First-principles data

crystal; space group; case; functional; remark; electron effective mass [m_0]
As1 Mg1 O6 V1; Cm; at 4.5 GPa; r2SCAN; doubtful; 3.89
Mg1 Pb4 S3 Se2; Cm; +1.5% shear strain between [001] and [010]; r2SCAN; -; 0.23
Ba3 Hf1 O9 Ti2; P4mm; -; PBEsol; -; 0.63
Ba1 F6 Si1; P2/m; -; r2SCAN; -; 0.55